DFT results

1. Rb6AlSb3 [P21/m, monoclinic], neutral interstitial Rb, 40-atom cell, from the pure elements: r2SCAN meta-GGA (remark: doubtful) defect formation energy 1.5 eV
2. NbNiSi [Imma], neutral Nb vacancy, 36-atom cell, from the pure elements: PET-OMat-S (machine-learned potential) defect formation energy 2.8 eV
3. NbOBrI2 [C2, monoclinic], neutral vacant I site (site 1 of 2), 30-atom cell, from the pure elements: DFT (PBEsol) (remark: doubtful: it includes the strain energy of another functional's geometry) defect formation energy 1.5 eV
4. Sr2MgPd4Si3 [P-4m2, tetragonal], neutral Mg antisite on the Si site (5-fold site), 40-atom cell, from the pure elements: MS0 (remark: doubtful: it includes the strain energy of another functional's geometry) defect formation energy 0.2 eV
5. α-cristobalite germanium(IV) oxide, neutral vacant Ge site, 24-atom cell, O-rich: HSE06 hybrid DFT defect formation energy 7.9 eV
6. In5GaP2As4 [P3m1, trigonal], neutral vacant In site (site 5 of 5), 48-atom cell, from the pure elements: r2SCAN meta-GGA (remark: doubtful) defect formation energy 3.6 eV
7. V3W3N4 [P4mm, tetragonal], neutral vacant vanadium site (site 2 of 3), 40-atom cell, from the pure elements: r2SCAN meta-GGA defect formation energy 2.4 eV
8. Mg5Zn4Al4 [P-1, triclinic], neutral Zn antisite on the Mg site (4-fold site), 26-atom cell, from the pure elements: r2SCAN meta-GGA defect formation energy 0.0 eV